Calculated properties

formula, symmetry, system, method, substitutional energy [eV]
LaFeSi2, Cmcm, "Ge substituting for Si (5-fold site), 1 in 16", PET-OMAD-S (machine-learned potential), 0.45
ZrSnS2Se2, "Cm, monoclinic", "Sn-site Ta (5-fold site), 1 of 4 replaced", PET-OMat-S (machine-learned potential), -1.88